hexagonal Ca6Sn2Ge (space group P-62m) by r2SCAN meta-GGA → pressure coefficient of the band gap dE_g/dP -23.1 meV/GPa, computed change in band gap per unit volumetric strain 0.87 eV, computed rate of change of the minimum vertical gap with the natural logarithm of volume 1.40 eV, hydrostatic bulk modulus 37.7 GPa
rhombohedral NiMn15O32 (space group R-3m) by r²SCAN+U → Ni 3d electron count per atom (filled states) 8.0, Ni 3d-band center vs. VBM (occupied states) -3.58 eV, Mn 3d electron count per atom (filled states) 4.8, Mn 3d-band center vs. VBM (occupied states) -3.65 eV, O 2p electron count per atom (filled states) 4.8, O 2p-band center vs. VBM (occupied states) -2.65 eV
orthorhombic Ag2MgTeSe4 (space group Imma) by r2SCAN meta-GGA → N(EF) including spin-orbit coupling 0.16 per eV per atom
tetragonal MgHfSb (space group P4/nmm), Mössbauer hyperfine parameters of 121Sb by r2SCAN meta-GGA → δ(Sb) relative to InSb 1.70 mm/s, nuclear quadrupole coupling constant of antimony 3.01 mm/s, principal component of the electric field gradient at the antimony site -6.87 ×10²¹ V/m², asymmetry parameter of the electric field gradient at Sb 0.00
Bi2(SO4)3 (space group R-3c) by r²SCAN shifted to the HSE06 gap → ordinary refractive index at 589 nm 1.70, refractive index for 589 nm light polarised parallel to the c-axis 1.71
monoclinic Y4NBr3Cl2 (space group C2/m) by r²SCAN+rVV10 → unscreened plasma energy of the conduction electrons 1.56 eV, smallest principal value of unscreened ħω_p 0.31 eV, lowest plasmon energy 1.00 eV, width of the transparent region above the plasmon frequency 0.00 eV, solar energy absorption of an opaque layer 62 %, daylight transmission at 10 nm thickness 55 %
C6H10N4O6 (space group C2/c) by r²SCAN+rVV10 → formation energy from the elements -0.3 eV per atom
tetragonal CaCdO2 (space group P4/mmm) by r2SCAN meta-GGA → mh* (ab plane) 1.7 m0, c-axis hole effective mass 0.46 m0
orthorhombic PdPtSi (space group Pnma) by r2SCAN meta-GGA → interband part of Im ε(ω) at a photon energy of 3 eV 14, interband part of Im ε(ω) at a photon energy of 5 eV 7.8
rhombohedral Mo2C (space group R-3m) by r2SCAN meta-GGA → formation energy from the elements -0.1 eV per atom; vs expt.: Mo2C (phase not stated): formation enthalpy = -10.9 kcal/mol (298 K)
triclinic C14H11DyN2O11 (space group P-1) by HSE06 hybrid DFT (remark: 4f levels left out) → computed smallest direct gap 3.90 eV
Ba2InSe4 (space group P-1) by r2SCAN meta-GGA → r2SCAN gap without SOC 1.40 eV